Simulation summary

| Crystal | Space group | System | Theory | Remark | Result |
|---|---|---|---|---|---|
| non-crystalline InGaZnO4 | - | O atom (bonded to 1 In, 1 Ga and 1 Zn; 1.70 Å from the defect) at interstitial H (charge +1; as a hydroxyl; nearest metals Ga at 2.5 Å, Zn at 2.5 Å, Zn at 2.7 Å, Ga at 2.7 Å and Ga at 2.8 Å) | r²SCAN | not checked against measurements; a learned potential made the glass; includes a lasting rearrangement of the glass; without the cell's charged background, about 0.2 eV higher per unit of positive charge; with the core hole its sign may differ | initial-state O 1s binding energy relative to the average for oxygen in the defect-free film 0.10 eV; initial-state O 1s core-level binding energy shift relative to the same atom in the defect-free structure 0.40 eV |
| baddeleyite-type HfO2 | - | fluorine–fluorine defect pair (F_i–F_O), charge 0, on the O site with 3 Hf at 2.04 to 2.14 Å, atom: F with 3 Hf at 2.19 to 2.32 Å, 1 F at 2.21 Å and 5 O at 2.37 to 2.60 Å, part of the defect | r2SCAN ΔSCF | such values missed their lab check, which had only other elements | F 1s XPS chemical shift vs. F on the O site (q = +1) -1.08 eV; initial-state contribution to the F 1s core-level shift relative to substitutional F on the O site in charge state +1 -1.00 eV; final-state contribution to the F 1s core-level shift relative to F on the O site in charge state +1 -0.08 eV |
| diamond cubic Si | Fd-3m | chlorine interstitial (Cl_i), charge +1, no free-carrier scattering | PBEsol (partly with r2SCAN force constants) + T-matrix and Boltzmann transport | the same calculation in r2SCAN missed its lab check on dopants that give free carriers; from a small supercell, whose images affect the defect strongly; rough, as an atom is too loosely held to be harmonic | lattice thermal conductivity (LTC) with 1 × 10^17 defects/cm^3 at T = 300 K 131 W/(m·K); lattice thermal conductivity at 300 K for a defect concentration of 1 × 10¹⁸ cm⁻³ 128 W/(m·K); lattice thermal conductivity (LTC) with 1 × 10^19 defects/cm^3 at T = 300 K 117 W/(m·K); 300 K lattice thermal conductivity at a defect density of 1E20 cm-3 77.8 W/(m·K); phonon thermal conductivity at 300 K and a defect density of 1 × 10²¹ cm⁻³ 35.2 W/(m·K) |
| a-In-Zn-O (cation ratio In:Zn = 1:3) | - | H atom (neighbours Zn at 1.74 Å (which has 4 O), Zn at 1.76 Å (4 O); nearest O at 2.41 and 2.43 Å) with the most spin in its sphere at interstitial H (charge 0; as H on metal; nearest metals Zn at 1.7 Å, Zn at 1.8 Å, Zn at 2.5 Å, Zn at 2.8 Å and Zn at 2.8 Å) | r²SCAN | a learned potential made the glass; the structure isn't a minimum in HSE06; this form is never the stable one in HSE06 | s-channel spin population in the atom's projector augmented-wave sphere 0.175 electrons |
| the aqueous cleavage of the Si-O bond of Si(OH)3-OH by acetic acid | - | 3 further explicit waters, etchant at 1 mol/L, associative path | r2SCAN-D4/SMD//B3LYP-D4 | this method missed its lab check; the change with temperature is unreliable | log10(k_Eyring/s⁻¹) per bond at 80 °C with 1 mol/L etchant 2.3 |
| MoO(CH3)F3* + H* → MoOF3* + CH4* step on the (110) surface of Mo | - | - | harmonic transition-state theory on r2SCAN+rVV10//rev-vdW-DF2 | the same calculation in rev-vdW-DF2 missed its lab check on barriers; only an estimate, as no saddle converged | log10 of the forward rate constant in s⁻¹ at 200 °C, per site at unit coverages 0.6; log10 of the forward rate constant in s⁻¹ at 300 °C, per site at unit coverages 3.1; log10 of the forward rate constant in s⁻¹ at 400 °C, per site at unit coverages 4.8; log10 kb (s⁻¹ per site, unit coverages) at 300 °C 2.4 |
| an As dangling bond (backed by one As, one Ga and one In) near the interface of Al2O3 on As-terminated In0.5Ga0.5As(001) | - | 1.4 Å into the In0.5Ga0.5As from interface 2, the lower As-terminated (001) face of In0.5Ga0.5As against Al2O3, total charge 0, reaction: As-H → bare As + H on a nearby anion | RPBE | one path at one site in one model; not checked against measurements | barrier for the forward reaction 0.56 eV; energy of the transition state relative to the final state 0.10 eV; ΔE = E_final − E_initial 0.47 eV |
| uncovered (0001) face of cobalt | - | surface Co atom (bonded to H and 9 Co; level with the adsorbate-free surface's top heavy atom; one of 2 alike) beside reacted H2 (split into 2 × H (on Co)), coverage 1.19 per nm² | r2SCAN ΔSCF on r2SCAN+rVV10 geometries | its calibration, in a metal, may not carry over; other products may be lower; about the mean of a spin-split line | Fermi-referenced Co 2p3/2 XPS binding energy calibrated to a single measured peak 778.36 eV |
| O-vacancy defect in an a-In-Ga-O film composition of In:Ga = 3:1 (atomic) | - | 180-atom sample no. 6 | HSE06 | a learned potential made the glass; not checked against measurements; corrected for the glass's own relaxation | long-range Em from the lowest-energy site in the +2 charge state 1.30 eV |
| clean (0001) facet of Ru | - | reaction Hf(MeCp)2Me(OMe) → C14H19HfO* + H* (by C-H scission; Hf(MeCp)2Me(OMe) = methoxo(methyl)bis(methylcyclopentadienyl)hafnium) at a full inhibitor layer of butylphosphonic acid (bound by BuPO3H2 → PC4H10O3* + ½ H2; 5.7 per nm²), less one molecule per cell,, 1.57 nm² cell | optB88-vdW//r2SCAN+rVV10 | not checked against measurements; a higher saddle may lie on the way; an unconfirmed saddle; the reference layer relaxed to a lower form | transition-state level, with the zero of energy at the separated reactants 2.13 eV; energy barrier with respect to the adsorbed state 3.22 eV; transition-state destabilization by the inhibitor (positive if raised), inhibited minus uninhibited surface at their respective best sites 3.71 eV |
| Hf1 O4 Zr1 | P-1 | substitutional zinc on the zirconium site (Zn_Zr), an ordered alloy | DD-RSH-CAM | this charge state isn't settled | dNN(Zn–O) at q = 0 2.00 angstrom; distance of the Zn atom from the lattice site, charge 0 0.31 angstrom; dNN(Zn–O) at q = -2 2.00 angstrom; distance of the Zn atom from the lattice site, charge -2 0.13 angstrom |
| α-cristobalite SiO2(101) with 4.9 Q³ silanols/nm² | - | Mo atom (in ClMoO2; bonded to 2 O and Cl, and to O of the surface) of the adsorbed product of the step O-SiMe3* + MoO2Cl2 → O-MoO2Cl* + SiMe3Cl (earlier: SiMe3(NMe2) binds at O-H and loses NMe2 as HNMe2), coverage 0.61 per nm² | HSE06 ΔSCF on r2SCAN+rVV10 geometries | its lab check passed, but had no case like this; its calibration, in a metal, may not carry over; the product may have lower forms; less sure, as electrons probably drifted into a level that the hole pulls down; functionals disagree widely; less sure for a transition metal in a compound | Mo 3d5/2 core ionization energy (relative to the vacuum level of the surface with no adsorbate, calibrated using one experimental peak) 239.63 eV |
| gas-phase dissociation LiMe⁻ → Li⁻ + CH3 | - | - | ωB97M-V//ωB97X-D3(BJ) | not checked against measurements; more diffuse functions might bind the anion more | dissociation energy at 0 K 1.82 eV |
| single Cu atom adsorbed on the pristine β-Mo2N(001) surface | - | - | rev-vdW-DF2 | the same calculation in r2SCAN+rVV10 missed its lab check on metal adatoms | energy change on adsorbing an isolated atom on the surface (negative if bound) -3.284 eV |
| β-Ga2O3 | C2/m | Sb on Ga's site, octahedral Ga site, neutral, 1e20 defects/cm³, averaged over directions | r2SCAN + T-matrix and Boltzmann transport | this method missed its lab check | 200 K lattice thermal conductivity 19.6 W/(m·K); 400 K lattice thermal conductivity 10.4 W/(m·K); 600 K lattice thermal conductivity 7.25 W/(m·K) |
| In-Ga-Zn oxide (amorphous, 4:1:1 metal atomic ratio) | - | O atom (neighbours Ga at 1.94 Å (which has 4 O), Ga at 1.98 Å (3 O), In at 2.23 Å (6 O), In at 2.41 Å (5 O); 1.71 Å from the defect) at an O vacancy (charge 0; the missing O was bonded to 1 In and 2 Ga; nearest metals Ga at 1.4 Å, In at 1.9 Å, Ga at 2.0 Å, In at 3.5 Å and In at 3.6 Å) | HSE06 ΔSCF on r2SCAN geometries | not checked against measurements; a learned potential made the glass | ΔBE(O 1s) relative to the O mean in the defect-free film 0.83 eV |
| skutterudite RhP3 | - | r2SCAN structure | LAK | its Fermi surface is small, so slight doping could change this greatly | average Fermi velocity 3.99 ×10⁵ m/s |
| In-Ga-Zn oxide (amorphous, 5:1:3 metal atomic ratio) | - | O atom (bonded to 3 In; 3.00 Å from the defect) (the lower in coupling of 2 such) at an O vacancy (charge 0; the missing O was bonded to 3 In and 1 Zn; nearest metals Zn at 1.6 Å, In at 2.0 Å, In at 2.2 Å, In at 2.4 Å and In at 3.6 Å) | HSE06 on r2SCAN geometries | such values missed their lab check; a learned potential made the glass; it may ionize in a larger cell | ¹⁷O QCC (C_Q) 4.42 MHz |
| uncovered (111) face of iridium | - | surface Ir atom (bonded to 9 Ir, and to C of the adsorbate; 0.1 Å above the adsorbate-free surface's top heavy atom) beside intact adsorbed CH3, coverage 0.98 per nm² | r2SCAN on r2SCAN+rVV10 geometries | - | ground-state Bader charge of Ir 0.07 e; final-state Bader charge of Ir, including the core-hole charge -0.11 e |
| wurtzite GaN with Sr on 25% of the cation sites and Hf on 25% of the cation sites | - | stress-free, one quasi-random Ga24Sr12Hf12N48 cell | HSE06 | the same calculation in r2SCAN+rVV10 missed its lab check | high-frequency dielectric constant perpendicular to the c axis 5.50; high-frequency relative permittivity ε∞ along c 5.59 |
| wurtzite AlN | P63mc | Al on N's site, charge +2, atom: N with 5 Al at 1.92 to 2.08 Å, 2.1 Å from the defect | r²SCAN | leaves out electrons in basins with no nucleus | ground-state Bader charge of N -2.48 e; Δq_Bader(N) relative to the pristine bulk -0.08 e |
| Ti2Ni-type Hf2Rh | - | r2SCAN structure | r2SCAN + spin-orbit coupling + Boltzmann transport with a constant mean free path | the same calculation in r2SCAN missed its lab check; the mean Hall coefficient's sign depends on the scattering that is assumed; may not be converged | Hall carrier concentration nH at 295 K (from the magnitude of the mean RH) 4.72 ×10²² cm⁻³; Hall-effect mobility at 295 K per nm of carrier mean free path 0.549 cm² V⁻¹ s⁻¹ |
| Sc-substituted polar orthorhombic Hf0.5Zr0.5O2 with Sc on 6.25% of cation sites and 1.56% of the O sites vacant to compensate it | - | clamped to the polar phase's (001) plane at +1% biaxial strain, in its own lowest orientation, one quasi-random Hf15Zr15Sc2O63 cell | r2SCAN+rVV10 | not checked against measurements | shortest axis of the pseudocubic unit cell 5.015 angstrom; median of the three pseudocubic lattice parameters 5.090 angstrom; pseudocubic long-axis length 5.293 angstrom |
| GaP | F-43m | Se on P's site at the intrinsic stacking fault on (111), charge +1 | r2SCAN (VASP) | - | selenium Bader net charge at the nearest site to the fault plane -0.8 e; closest selenium–gallium contact at the position nearest the plane of the fault 2.532 angstrom; off-site shift Δr(Se) at the site closest to the fault 0.00 angstrom; selenium Bader net charge away from the fault (bulk-like site) -0.7 e; minimum Se–Ga distance far from the fault plane 2.529 angstrom; off-center displacement of Se far from the fault 0.00 angstrom |